First-principles data

| crystal | space group | system | functional | workfunction [eV] |
|---|---|---|---|---|
| La$_2$Ir | - | (10$\bar{1}$0) slab, about 11 Å thick | PBEsol | 2.58 |
| BaSr$_2$Cu | - | (11$\bar{2}$0) slab, about 9 Å thick (on the ordered crystal's own axes) | r2SCAN | 2.48 |
| ScRuIn(110) surface | I4mm, #107 | 9.5 Å film | PBEsol | 4.21 |
| WIrO4 | Cmmm | (010) surface, 6.7 Å film | r2SCAN | 5.36 |